## ScOBr on InSe
r2SCAN+rVV10 results
interface binding energy: 9.82 meV Å⁻²
interlayer separation: 3.48 Å
interface dipole: -0.0428 eV

## 2D heterostructure HfS3/HfNCl
r2SCAN+rVV10 results
interface binding energy: 14.8 meV Å⁻²
interlayer separation: 3.36 Å
interface dipole: 0.0416 eV

## 2D heterostructure PbI2/phosphorene
r2SCAN+rVV10 results
interface binding energy: 12.3 meV Å⁻²
interlayer separation: 3.63 Å
interface dipole: -0.0854 eV

## 2D heterostructure SrFI/ZrSe3
r2SCAN+rVV10 results
interface binding energy: 11.5 meV Å⁻²
interlayer separation: 3.71 Å
interface dipole: -0.0316 eV

## 2D heterostructure PtSeTe/MoxW1−xTe2 (x = 0.75)
r2SCAN+rVV10 results
interface binding energy: 15.7 meV Å⁻²
interlayer separation: 3.86 Å
interface dipole: 0.0688 eV

## 2D heterostructure MoxW1−xSe2 (x = 0.25)/MoSeS
r2SCAN+rVV10 results
interface binding energy: 17.5 meV Å⁻²
interlayer separation: 3.46 Å
interface dipole: -0.0666 eV

## 2D heterostructure WSe2/HfS2
r2SCAN+rVV10 results
interface binding energy: 15.7 meV Å⁻²
interlayer separation: 3.46 Å
interface dipole: -0.0663 eV

## 2D heterostructure HfS2/MgAl2S4
r2SCAN+rVV10 results
interface binding energy: 13.0 meV Å⁻²
interlayer separation: 3.38 Å
interface dipole: 0.0869 eV